Q: What does HSE06 give for LuAgPo2 (space group P3m1, trigonal)?
A: The theoretical band gap is 1.06 eV.

Task: estimate the r2SCAN+rVV10 with independent particles and HSE06's gap, where absorption reaches 1 per μm result for W3P2Se6F6 (space group P321, trigonal).
Answer: photon energy at which absorption reaches 1 per μm 2.08 eV

Task: estimate the r2SCAN result for Li2CeP2 (space group P-3m1, trigonal) (temperature: 600, doping: 21).
Answer: two-signed Seebeck coefficient at 600 K -759 μV/K

Task: estimate the r2SCAN+rVV10 result for ZrSn2S6 (space group C2/m, monoclinic).
Answer: static dielectric constant 23.6

Task: estimate the r2SCAN result for SrBiO2I (space group I4mm).
Answer: density 6.56 g/cm³, energy above competing phases 54 meV/atom and cohesive energy 4.17 eV/atom

Task: estimate the r2SCAN result for VNi2P2 (space group R-3m, rhombohedral).
Answer: magnetic moment 0.28 μB per atom

Q: What does r2SCAN give for Sr2SiSeS3 (space group P2_1, monoclinic)?
A: The formation energy is -1.75 eV per atom.

Q: What does r2SCAN+rVV10 give for PbSnI4 (space group Pmm2, orthorhombic)?
A: The volume is 42.4 Å³ per atom.